formula; symmetry; case; method; remark; result
(101) O4S3Y4 surface; Amm2, #38; -; DFT-r2SCAN; may be polar; surface energy 0.98 J/m²
(103) Fe2Ge2La surface; I4/mmm, #139; -; DFT-r2SCAN; -; surface energy 1.07 J/m²
La2NaO6Ru; P21/c, #14; He_i defect; DFT-r2SCAN; -; "binding energy of one added He atom -1.23 eV; volume that one added He atom takes up 5.4 Å³; change of the cell's net moment with one He atom added 0.00 μB"
(11-20) alpha-bismuth ferrite surface; -; on: cation; r2SCAN+U; -; adsorption energy of CO on a metal or metalloid ion -0.43 eV
SrBi2Se4; R-3m; -; r2SCAN+rVV10; -; formation energy -0.96 eV per atom
LaOs2Si2; I4/mmm, #139; -; DFT-r2SCAN; -; "shear modulus 88 GPa; Young's modulus 217 GPa"
Rh6CuAl5; Cmmm; (010) surface; DFT-r2SCAN; -; surface energy 2.18 J/m²
(111) Ca2GaPt2 surface; C2/c, #15; -; DFT (LDA); -; surface energy 1.18 J/m²
(21-30) Bi3CuZr5 surface; P63/mcm, #193; -; DFT-PBEsol; -; surface energy 1.34 J/m²
HfW2O8 (hafnium tungstate); P2/c, #13; -; DFT-HSE06; -; net magnetic moment 0.00 μB per atom
beta-hafnium molybdate; C2/c, #15; -; r2SCAN+rVV10; -; "density 5.91 g/cm³; energy above competing phases -4 meV/atom; cohesive energy 6.35 eV/atom"
DyAl; Pm-3m; (110) surface; DFT-r2SCAN; -; surface energy 1.18 J/m²
TbTh31; Pm-3m, #221; -; DFT-r2SCAN; 4f moments left out; net magnetic moment 0.00 μB per atom
thortveitite-type thulium disilicate; -; -; DFT-r2SCAN; -; "shear modulus 70 GPa; Young's modulus 183 GPa"
Tl8PbSnTe6; I4/m; -; r2SCAN+rVV10; -; bulk modulus 33 GPa
ZrCoGe; Pnma; -; DFT-r2SCAN; -; "elongation of the equilibrium shape 1.12; flatness of the equilibrium shape 1.068; share of the equilibrium shape on its main form of face 28 %; mean surface energy of the equilibrium shape 1.89 J/m²; formation energy of a 5 nm particle -0.449 eV per atom; sphericity of the equilibrium shape 0.95"
(10-10) AlC3Ta4 surface; P63/mmc, #194; -; the study of adsorption in HSE06 (starting from r2SCAN's structures); -; adsorption energy of O by HSE06 -1.936 eV
RuTc; P-6m2, #187; -; DFT-r2SCAN; -; net magnetic moment 0.00 μB per atom
InSe3Sn; P-31m, #162; -; HSE06+D3; -; volume 26.3 Å³ per atom
CaMg4Zn; Pmma, #51; -; DFT-r2SCAN; -; volume 24.0 Å³ per atom
Co2InY; Pmma, #51; -; DFT-r2SCAN; -; formation energy -0.29 eV per atom
Ir3Rh7; C2/m, #12; -; DFT-r2SCAN; -; formation energy -0.01 eV per atom
ZrRuH3; Cmcm; -; r2SCAN+rVV10; -; net magnetic moment 0.00 μB per atom
NaTaN2; R-3m; -; r2SCAN+rVV10; -; net magnetic moment 0.00 μB per atom
Al24O48WY7; C2, #5; -; DFT-HSE06; -; computed band gap 3.35 eV
(001) NNb2Zr surface; P4/nmm, #129; -; DFT-r2SCAN; -; surface energy 1.82 J/m²
LiSnTe2; R-3m, #166; -; DFT-r2SCAN; -; "density 5.71 g/cm³; energy above competing phases 26 meV/atom; cohesive energy 2.90 eV/atom; states at Fermi level 0.30 per eV per atom"
(102) Fe11Os5 surface; P4/mmm, #123; -; DFT-r2SCAN; -; surface energy 3.01 J/m²
CGa3N3Si; Pm, #6; -; DFT-HSE06; -; computed band gap 3.85 eV
(110) In4MgNi surface; I4/mcm, #140; spin-unpolarized; DFT-r2SCAN; -; work function 3.96 eV
Re3Sc2Ti; R-3m, #166; -; DFT-r2SCAN; -; net magnetic moment 0.00 μB per atom
MgCuAg2; I4/mmm; -; r2SCAN with the RPA's correction; -; mean energy of a set of vacancies with the RPA's correction 0.92 eV